Simulation summary

cubic GdRhBi in F-43m
functional: r2SCAN
shear modulus μ: 37 GPa
modulus of elasticity: 97 GPa

Ba2CuPdO4 in P21/m
functional: r2SCAN
calculated minimum direct band gap: 0.76 eV